DFT results

Calculations on Zr4Cu2C (Fd-3m) with DFT (r2SCAN) yield an ε_2^inter(3 eV) of 17 and an ε_2^inter(5 eV) of 7.8.
Calculations on EuCo2(AsO4)2 (R-3) with r2SCAN+U yield an As–O nearest-neighbor distance of 1.66 Å, a Co–O nearest-neighbor distance of 2.07 Å and a Eu–O nearest-neighbor distance of 2.89 Å.
Calculations on In2ZnSeS3 (#1) with GW (G₀W₀@r2SCAN) yield a computed band gap of 2.7 eV.
With DFT (r2SCAN), we obtain for Pd4Cu3LaO12 (#204) a cell volume per atom of 11 A^3/atom.
Calculations on TiPu3Tl4S8 (#166) with r2SCAN+rVV10 yield a hole effective mass in the ab plane of 7.3 m0 and a hole effective mass along [001] of 16 m0.
With DFT (r2SCAN), we obtain for PtNi2 (#63) a logarithmic volume derivative of the magnetic moment of 0.79 and a bulk modulus −V(∂P/∂V) of 228 GPa.
With hybrid DFT (HSE06), we obtain for MnYBr (#164) a computed band gap of 0.0 eV.
Calculations on PuCe3Cs4Se8 (#166) with r2SCAN+rVV10 yield an effective mass of electrons of 21.00 m0.